{"formula": "rhombohedral Mn5Al8", "case": "iron-for-manganese substitution (Fe_Mn) (next to 6 Al and 6 Mn), 1 in 10", "xc": "hybrid DFT (HSE06)", "density of states within about 0.4 eV of the Fermi level [states/eV per atom]": 0.361, "spin polarisation near the Fermi level [%]": -20.12, "net spin moment of the cell [μB]": 34.73, "largest spin moment on one atom [μB]": 4.030}
{"formula": "Ca2RhN2", "sg": "I4/mmm", "case": "neutral interstitial hydrogen (H_i), 25-atom cell", "xc": "DFT (PBEsol)", "density of states within about 0.4 eV of the Fermi level [states/eV per atom]": 0.640}
{"formula": "2H-NbS2", "sg": "P63/mmc", "case": "Y substituting for Nb, 1 in 8", "xc": "HSE06+D3(BJ)", "remark": "doubtful: the cells may differ in a second way, such as a distortion that only some of them made, so their differences needn't come from the stated change", "density of states within about 0.4 eV of the Fermi level [states/eV per atom]": 0.313}
{"formula": "Mg4RhAg", "sg": "P4/mmm", "xc": "hybrid DFT (HSE06)", "density of states within about 0.4 eV of the Fermi level [states/eV per atom]": 0.250}
{"formula": "Nb5Se4", "sg": "I4/m", "case": "Pt substituting for Nb (12-fold site), 10% Pt", "xc": "r²SCAN+D3(BJ)-ATM", "density of states within about 0.4 eV of the Fermi level [states/eV per atom]": 0.491}
{"formula": "Ru2Al3", "sg": "I4/mmm", "xc": "hybrid DFT (HSE06)", "density of states within about 0.4 eV of the Fermi level [states/eV per atom]": 0.199}
{"formula": "Sc6ZnSe5", "sg": "C2/m", "xc": "r²SCAN+SOC", "density of states within about 0.4 eV of the Fermi level [states/eV per atom]": 0.391}
{"formula": "V3Pd4", "sg": "Cmmm", "case": "Pt substituting for Pd (15-fold site), 1 in 16", "xc": "r²SCAN+SOC", "density of states within about 0.4 eV of the Fermi level [states/eV per atom]": 0.854}